- V_Ge near the GeO2/Ge(001) interface, distance to interface 2 = 0.1 Å, in a-GeO2, nearest neighbors 1 × Ge, 3 × O: HSE06 hybrid DFT (remark: one site in one model; one charge is only metastable; includes a wider rearrangement of the stack; the carrier is trapped on other atoms nearby; not converged with the cell's size; this method missed its lab check; includes rebonding) vertical level above valence band of Ge (charge +1 to 0) 0.43 eV, relaxation energy after the vertical transition (charge +1 to 0) 1.29 eV, mass-weighted displacement ΔQ between the charge states (+1/0) 21.0 amu^½ Å